Relaxed structures from a DFT study of the recoil ejection of MoO4 from the surface of a monolayer of MoS2, then modified (S replaced by 2 O: 11.5 per nm²)

They can include metastable forms, forms that only their symmetry keeps from distorting, and reference structures, such as a clean host or a free molecule. Many lattices were held, and may come from another functional. Learned potentials proposed many of the starting structures, and made any amorphous part.

A slab (16 Mo, 32 O and 16 S atoms), relaxed in r2SCAN:
64
Lattice="12.6927 0 0 -6.3464 10.9922 0 0 0 19.4" pbc="T T F"
S 1.682 0.735 1.542
S 8.028 0.735 1.542
S 1.682 6.231 1.543
S 8.028 6.231 1.543
S -0.113 3.612 2.115
S 6.235 3.615 2.114
S -0.113 9.108 2.115
S 6.234 9.11 2.114
S 4.969 1.064 2.162
S 11.313 1.064 2.162
S 3.193 3.689 2.178
S 9.538 3.689 2.179
S -1.379 6.561 2.162
S 4.968 6.561 2.163
S -3.154 9.185 2.179
S 3.192 9.185 2.178
Mo 2.823 1.678 3.049
Mo 9.167 1.679 3.05
Mo 2.822 7.175 3.05
Mo -3.525 7.175 3.05
Mo -1.284 4.727 3.527
Mo 5.062 4.727 3.527
Mo -1.284 10.222 3.527
Mo 5.061 10.223 3.527
O 3.397 0.242 4.296
O 9.743 0.243 4.296
O -2.95 5.739 4.297
O 3.397 5.739 4.296
O 1.662 2.031 4.613
O 8.006 2.031 4.613
O 1.661 7.528 4.614
O 8.006 7.527 4.614
O 4.431 3.245 4.84
O 10.779 3.247 4.84
O 0.129 5.221 4.772
O 6.475 5.22 4.772
O -1.914 8.742 4.84
O 4.431 8.742 4.84
O 0.129 10.716 4.772
O 6.475 10.717 4.772
Mo 1.453 0.554 5.792
Mo 7.799 0.553 5.793
Mo 1.453 6.05 5.793
Mo 7.798 6.05 5.793
Mo 3.614 3.188 6.473
Mo 9.959 3.188 6.473
O 2.211 4.422 6.496
O 8.557 4.423 6.496
Mo -2.733 8.683 6.474
Mo 3.614 8.684 6.474
O -4.135 9.919 6.495
O 2.211 9.918 6.496
O 3.097 1.51 6.823
O 9.441 1.51 6.823
O -3.251 7.007 6.823
O 3.097 7.005 6.824
O 0.476 1.152 7.033
O 6.821 1.151 7.034
O 0.476 6.648 7.034
O 6.82 6.647 7.034
O -1.595 3.649 7.647
O 4.755 3.65 7.646
O -1.593 9.146 7.647
O 4.754 9.146 7.646
